DFT results

crystal	symmetry	functional	result
Sr2HfO4	P42/ncm	HSE06	computed minimum vertical gap between the valence and conduction bands 5.49 eV
Mn3Ga2Al	P4/mmm	r²SCAN	ΔHf -0.26 eV per atom
B2 Ca1 O6 Sn1	R3̄, rhombohedral	Boltzmann equation in r2SCAN	off-diagonal share of the lattice thermal conductivity at room temperature from r2SCAN Boltzmann transport 2.26 %; lattice thermal conductivity anisotropy ratio κ_max/κ_min at room temperature (BTE, r2SCAN) 1.68; r2SCAN BTE phonon thermal conductivity κph in the direction of poorest heat conduction at room temperature 7.68 W/m-K; r2SCAN BTE mode-averaged phonon linewidth normalized by frequency at room temperature 1.25 %; direction-averaged lattice contribution to the thermal conductivity at room temperature from Boltzmann transport theory at the r2SCAN level 11.18 W/m-K; direction-averaged κL (r2SCAN, 300 K, 20 nm grains) 4 W/m-K
Sc3Te4	R3m	vdW-DF-cx	mean atomic volume 27.8 Å^3/atom